Simulation summary

| formula | system | functional | remark | Ga 2p3/2 binding energy (referenced to the vacuum level of the adsorbate-free surface, calibrated to one measured line) [eV] |
|---|---|---|---|---|
| bare amorphous InGaZnO4 | surface Ga atom (bonded to 3 O, and to Cl of the adsorbate; 1.1 Å below the adsorbate-free surface's top heavy atom) beside reacted Si2Cl6 (split into Cl5Si2 (on O and Zn) and Cl (on Ga)), coverage 0.86 per nm² | r²SCAN ΔSCF on r²SCAN+rVV10 geometries | its lab check passed, but had no case like this; one small patch, and a learned potential made the glass; its calibration, in a metal, may not carry over; other products may be lower | 1123.72 |